DFT results

With HSE06+D3, we obtain for monoclinic Mo2 Se3 Te1 (space group P2/m) a cell parameter a of 5.735 angstrom, a length of lattice vector b of 3.318 angstrom, a length of lattice vector c of 13.43 angstrom, a crystal density of 7.231 g/cc, an average nearest-neighbor distance of 2.536 angstrom and a β (conventional cell) of 90.92 deg. Calculations on a bromine-on-chlorine substitution (BrCl) in hexagonal Cl1 La5 Sn3 (space group P63/mcm) (on 1 of 4 sublattice sites) with vdW-DF3-opt1 yield a density of electronic states g(E) within roughly 0.4 eV on either side of the Fermi level of 0.823 states/eV per atom. Calculations on monoclinic P1 Pd8 Si2 (space group C2/m) with DFT-PBEsol yield a K0 of 195 GPa. With r2SCAN+rVV10, we obtain for a neutral Br vacancy in Li2PdBr6 (space group P-31m) (27-atom cell) a calculated largest Eg near the Fermi energy of 0.712 eV and a calculated electronic gap between occupied and empty levels of 0.712 eV. With r2SCAN+SOC, we obtain for orthorhombic Mo1 Ta1 W3 (space group Fmm2) a density of electronic states g(E) within roughly 0.4 eV on either side of the Fermi level of 0.421 states/eV per atom. With DFT-r2SCAN, we obtain for La substituting for Ba in monoclinic BaBiO3 (space group C2/m) (1 in 6) a cell parameter a of 10.64 angstrom, a length of lattice vector b of 6.180 angstrom, a length of lattice vector c of 6.194 angstrom, an avg. dopant–NN distance (5 neighbors) of 2.460 angstrom and a change in cell volume per atom of 0.346 %. With BEEF-vdW, we obtain for a sulfur-on-iodine substitution (SI) in rhombohedral calcium iodide (space group R-3m) (on 1 of 24 sublattice sites) a net spin magnetic moment per cell of 1.002 Bohr magnetons. Calculations on Ag substituting for Cu in Cu2CoGeS4 (space group I-42m) (1 in 8) with GW (G₀W₀@r2SCAN) (remark: not the ground state) yield a calculated largest Eg near the Fermi energy of 1.022 eV and a calculated electronic gap between occupied and empty levels of 1.022 eV. With r2SCAN+SOC, we obtain for a neutral vacancy on the vanadium sublattice (v_V) in rhombohedral V3 W1 Zr2 (space group R-3m) (24-site supercell, all Δμ = 0 relative to the elemental phases) a defect formation energy of 2.78 eV. Calculations on a tin-on-indium substitution (SnIn) in orthorhombic In2 P1 Pt8 (space group Cmmm) (on 1 of 6 sublattice sites) with r2SCAN+D3(BJ)-ATM yield a substitution energy E_sub of 0.14 eV. With DFT-PBEsol, we obtain for a neutral vacancy on the platinum sublattice (VPt) in tetragonal Nb1 Pt1 (space group P4/mmm) (32 atoms per supercell) a density of electronic states g(E) within roughly 0.4 eV on either side of the Fermi level of 0.670 states/eV per atom. Calculations on trigonal copper(I) hexafluoroantimonate (space group P-31c) with DFT-r2SCAN yield a density of electronic states g(E) within roughly 0.4 eV on either side of the Fermi level of 0.552 states/eV per atom.